| formula | case | functional | shortest Si-Mo contact [Å] | Bader charge of the Si solute [e] | normal expansion relative to the clean grain boundary [Å] |
|---|---|---|---|---|---|
| Si solute at the Σ9 (114)[1-10] STGB in bcc Mo | substitutional (Mo replaced), solute loading 2.37 atoms per nm² | r²SCAN | 2.54 | -0.71 | -0.13 |